PBEsol run on NiAlGe (space group #216) finished: density of states within about 0.2 eV of the Fermi level = 0.341 states/eV per atom, mean Fermi velocity = 8.923 10⁵ m/s, shear modulus (Hill average) = 58.09 GPa, Young's modulus (Hill average) = 152.1 GPa, elastic constant C11 = 195.9 GPa, elastic constant C12 = 101.1 GPa
HSE06 run on Pt3PdFe4 (space group #99) finished: density of states within about 0.2 eV of the Fermi level = 0.395 states/eV per atom, spin polarisation near the Fermi level = -45.80 %, largest spin moment on one atom = 3.481 μB
PBEsol+SOC run on Hf3TiFe2 (space group Amm2) finished: density of states within about 0.2 eV of the Fermi level = 1.182 states/eV per atom, largest spin moment on one atom = 0.394 μB, largest orbital moment on one atom, in size = 0.008 μB
r2SCAN run on B2 IrAl (space group #221), uniaxial strain ε = +1% along [110] (remark: doubtful) finished: density of states within about 0.2 eV of the Fermi level = 0.273 states/eV per atom, mean Fermi velocity = 4.444 10⁵ m/s